DFT results

HSE06 with spin-orbit coupling predicts that LuPtN (F-43m) has an energy gap E_g from HSE06 with spin-orbit interaction of 0.00 eV, an E_inv (HSE06, negative for inverted bands) of -3.73 eV and a HSE06 topologically non-trivial gap of 0.00 eV.